Calculated properties

At the r2SCAN+rVV10 level, a neutral Bi atom on P's site in H-covered GaP(001)-2×2 (one H on each dimer, 1.18 nm² cell) (remark: this method missed its lab check) shows a segregation energy from the ninth atomic layer to the top atomic layer (a threefold site next to one anion) (negative if favourable) of -1.57 eV, a segregation energy from the ninth to the third atomic layer (negative if favourable) of -0.74 eV, a segregation energy, atomic layer 9 → atomic layer 5 (negative values favor segregation) of -0.06 eV and a segregation energy from the ninth to the seventh atomic layer (negative if favorable) of -0.15 eV.